Computed values

1. non-crystalline In-Zn oxide of metal composition In:Zn = 1:5, O atom (bonded to 1 In and 3 Zn; 3.76 Å from the defect) at interstitial H (charge -1; as a hydroxyl; nearest metals Zn at 2.4 Å, Zn at 2.4 Å, Zn at 2.5 Å, Zn at 2.6 Å and Zn at 2.6 Å): HSE06 on r²SCAN geometries (remark: such values missed their lab check; a learned potential made the glass; it may ionize in a larger cell; metals trap two of the electrons, and in HSE06 such forms are almost never as stable as charge +1; includes a lasting rearrangement of the glass) C_Q (e²qQ/h) of ¹⁷O -3.08 MHz
2. monoclinic hafnium dioxide [P2_1/c, No. 14], W_Hf-V_O complex, O site, CN = 3 (Hf), d_avg = 2.08 Å, M = 2 μB (q = -2), 1 μB (q = -3): HSE06 (remark: the spin is unsure; the host also self-traps holes; such values missed their lab check) emission linewidth at 0 K for hole capture by the -3 charge state 0.45 eV
3. CH3OH* dissociation to CH2OH* + H* on CH2CHCH2/Ru(0001) with 2.9 CH2CHCH2 species/nm², supercell area of 1.02 nm²: rev-vdW-DF2 (remark: not checked against measurements) reaction energy with each species adsorbed separately -0.27 eV
4. 4H-carborundum, point defect Zn_C, 4H, hexagonal C site, charge state -1, 1 unpaired electron: HSE06 (partly with r²SCAN force constants) + T-matrix (remark: not checked against measurements; the defect's scattering is probably a little low; a charged defect's resonance can depend on the cell's size; leaves out scattering by the defect's spin or reorientation; rough, as its electronic state depends on the k-points) lowest resonant phonon-scattering frequency, sharp or broad, from the scattering phase shifts 2.8 THz
5. near-interfacial Si-site C in the SiO2/4H-SiC(11-20) system, 4H-SiC side of interface 1, depth 2.3 Å, site with 4 C neighbors: r2SCAN (remark: one site in one model; one charge is only metastable; the same calculation in HSE06 missed its lab check) (+1/0) charge transition level above the VBM of 4H-SiC -0.51 eV
6. hydroxylated bixbyite In2O3(111) with 3.4 bridging OH nm⁻², reaction O-H* + SiH2Cl2 → O-SiH2Cl* + HCl (first ligand exchange), cell area 1.78 nm²: r²SCAN+rVV10 (remark: the saddle covers only part of the step; charges from the smooth valence density) q_Bader(reacting H) at the TS 0.67 e, q_Bader(reacting Si) at the TS 2.78 e, q_Bader(reacting Cl) at the TS -0.74 e
7. aluminum (110) (clean starting surface, added bromine coverage 6.7 nm⁻²), recoil ejection of Al from the surface, outward kick perpendicular to the surface on the Al atom (7 Al-Al plus 2 Al-Br surface bonds, 2.24 Å below the top atom), 0.90 nm² supercell at 0 K: r²SCAN molecular dynamics (remark: this method missed its lab check on differences between elements' cohesive energies; it passes close to another atom; from the kinematics of one elastic head-on hit from behind, so not a sputtering threshold) minimum He ion energy needed to transfer the threshold recoil energy 20.7 eV, minimum Ne ion energy needed to transfer the threshold recoil energy 9.49 eV, minimum Ar ion energy needed to transfer the threshold recoil energy 9.65 eV, minimum Kr ion energy needed to transfer the threshold recoil energy 12.6 eV, minimum Xe ion energy needed to transfer the threshold recoil energy 16.4 eV, knock-on threshold (incident electron energy) 104 keV
8. O-site C with added H close to the a-HfO2/a-InGaZnO4 interface, distance from interface 1 into the amorphous InGaZnO4: 6.1 Å: r2SCAN (remark: one site in one model; the passivant doesn't stay bonded at the defect; its depth differs with its charge; this method missed its lab check) relaxed O-H bond length, charge +7 0.982 Å, O-H stretch harmonic vibrational frequency in the +7 charge state 3474 1/cm, anharmonically corrected O-H stretching frequency, q = +7 3245 1/cm, O-D stretch frequency in the harmonic approximation, charge state +7 2529 1/cm, O-D local vibrational mode (LVM) frequency with anharmonic correction, charge state +7 2408 1/cm
9. 2×1-reconstructed Si(100) slab with both atoms of every dimer singly Cl-terminated, F atom (in F5Ta; bonded to Ta; F-Ta 1.87 Å; one of 3 alike) of reacted TaF5 (turned into ClF5Ta (with Cl from the slab, on Si)), at a coverage of 0.85/nm²: HSE06 ΔSCF on r²SCAN+rVV10 geometries (remark: not checked against measurements; other products may be lower) EB(F 1s) minus mean EB of the 5 F bonded to Ta in gaseous TaF5 -2.41 eV
10. TiO2 (anatase, 16 f.u.) with Ti partially replaced by 1 In and 1 V, stress-free P1 cell, most stable atomic arrangement found, axes from the ideal anatase lattice (a ≤ b), evaluated for a single domain at 0 K with strain clamped: LDA (remark: the same calculation in r2SCAN+rVV10 missed its lab check; the cell is polar, so this may be a frozen ferroelectric's response) static relative permittivity εr (lowest principal value) 27.4, middle principal value of the diagonalised static permittivity tensor 45.6, max. principal static k-value 70.9
11. HfSiO4 [I41/amd], B on Si's site next to P on Si's site, charge +1, spin 1/2, about Cs symmetry, nucleus: B with 4 O at 1.45 to 1.62 Å, part of the defect, 1.62 Å from the atom with the most spin: DD-PBE0 on HSE06 geometries a_iso(¹¹B) -13.8 MHz, b(¹¹B) (A∥ = a + 2b) 2.99 MHz, CQ(¹¹B) 1.72 MHz, ∫(ρ↑ − ρ↓) dV over the atom's Voronoi cell -0.014 electrons
12. SiH2CH3 on the PF3-modified Mo3Si(110) slab (silicon termination, initial PF3 surface density 3.7 per nm²), supercell area of 1.35 nm²: rev-vdW-DF2 (remark: the layer rearranges into a higher form than its reference, and a lower one may exist) net charge of the adsorbed species by Bader analysis -0.13 e, work function change upon adsorption, ΔΦ -0.43 eV, highest harmonic wavenumber of the adsorbate 3046 1/cm
13. adsorbed Sb monomer on ML 1T-HfS2: HSE06+D3(BJ)//r²SCAN+rVV10 (remark: not checked against measurements) Ead, free-atom reference (negative for exothermic adsorption) -0.736 eV
14. trinickel aluminide [Pm-3m, No. 221], iodine trapped by the nickel vacancy, I coordinated by 11 Ni and 1 Al, one Al displaced from its site onto the Ni sublattice, vacancy formation energy included, I from HI with H2 as by-product, removed Ni referenced to elemental Ni: PBEsol on rescaled r²SCAN geometries (remark: not checked against measurements; run without spin, though r2SCAN would give the crystal moments) E_sol (no ZPE) 2.47 eV, energy of solution corrected for zero-point vibrations using r2SCAN frequencies 2.49 eV
15. CH2NH2(ads) → CH2NH(ads) + H(ads) on Ti5Si3(0001) with mixed Si/Ti termination: rev-vdW-DF2 (remark: this method missed its lab check; the program warned about an electronic state) ETS − EIS, with the adsorbed reactant as initial state 1.26 eV
16. amorphous In-Ga-Zn oxide (In:Ga:Zn = 1:1:2), O atom (bonded to 1 Ga and 3 Zn; 2.58 Å from the defect) at interstitial H (charge +1; as a hydroxyl; nearest metals Ga at 2.4 Å, Zn at 2.5 Å, Ga at 2.7 Å, Zn at 2.8 Å and In at 2.9 Å): r2SCAN (remark: such values missed their lab check; a learned potential made the glass) C_Q (e²qQ/h) of ¹⁷O -2.02 MHz, quadrupolar asymmetry parameter ηQ 0.31
17. homogeneous gas-phase protolytic reaction between TaI5 and PH3 producing Ta(PH2)I4 and HI: r²SCAN-D4//ωB97X-D3(BJ) (remark: the same calculation in ωB97M-V missed its lab check on activation energies; the saddle lies below the separated products) enthalpic barrier at 298 K from infinitely separated reactants along the singlet reaction path 62.3 kJ mol⁻¹
18. Mo(NH3)(CO)6* dissociation to Mo(CO)6* + NH3* on β-Mo2N(001) (Mo/N termination): harmonic transition-state theory on optB88-vdW//rev-vdW-DF2 (remark: the same calculation in rev-vdW-DF2 missed its lab check on barriers; only an estimate, as no saddle converged) log10(k1/s⁻¹), forward step, T = 200 °C 9.2, log10(k1/s⁻¹), forward step, T = 300 °C 10.2, log10(k1/s⁻¹), forward step, T = 400 °C 11.0
19. Mo(211) + 1.0 S/nm² (adsorbed on the bare surface), removal of one surface atom as Mo(g), 0.97 nm² supercell: rev-vdW-DF2//r²SCAN+rVV10 (remark: not checked against measurements; an upper bound; its electronic state is in doubt; r2SCAN+rVV10's magnetism here may be an artefact) lowest removal energy found among the sites, with any ligands supplied by the surface 7.58 eV
20. Ag impurity in a Σ5(001) twist boundary of FCC Rh, boundary loaded with 1.38 solute atoms per nm²: PBEsol (remark: the same calculation in r2SCAN missed its lab check) most negative segregation energy among the sites, from the most stable site in bulk Rh (negative = attractive) -0.69 eV
21. SiClCH3(ads) → SiCH3(ads) + Cl(ads) on NiSi(010) (Ni/Si termination, b < a < c): r²SCAN+rVV10//rev-vdW-DF2 (remark: the same calculation in rev-vdW-DF2 missed its lab check; the surface itself rearranges; the barrier may be too low, as DFT didn't follow the whole path) ETS − EIS, with the adsorbed reactant as initial state 0.53 eV
22. diamond (carbon), Al_C-C_i complex, charge -2, Cs symmetry, local vibrational mode: the 4th highest of 5 found about its light atoms, mostly of atoms other than the defect's C: r2SCAN (remark: the defect has a further local mode, which wasn't calculated) harmonic vibrational wavenumber 1465 1/cm
23. amorphous indium gallium zinc oxide with an atomic ratio of In:Ga:Zn = 2:1:3, O atom (bonded to 2 Ga and 2 Zn; 3.49 Å from the defect) at interstitial H (charge -1; as a hydroxyl; nearest metals Zn at 2.5 Å, Zn at 2.6 Å, Zn at 2.6 Å, Ga at 2.7 Å and In at 2.7 Å): LAK on r²SCAN geometries (remark: such values missed their lab check; a learned potential made the glass; it may ionize in a larger cell; metals trap two of the electrons, and in HSE06 such forms are almost never as stable as charge +1) C_Q (e²qQ/h) of ¹⁷O -1.22 MHz
24. interstitial H in amorphous SnO2, 156-atom sample no. 3: DD-PBE0 (remark: a learned potential made the glass; not checked against measurements) (+1/-1) CTL below the CBM (minimum-energy site for each charge, hydridic H only at -1) -1.04 eV, trap depth below EC of the (+1/-1) level, with the energetically preferred site taken for each charge -0.59 eV